Simulation summary

| compound | symmetry | system | method | remark | 300 K emission peak width (FWHM) for capture of a CBM electron by the -1 charge state [eV] |
|---|---|---|---|---|---|
| NiMgLa2O6 | R-3, No. 148 | vacant nickel site (VNi) | r²SCAN with HSE06 band edges | further charges may be stable | 0.45 |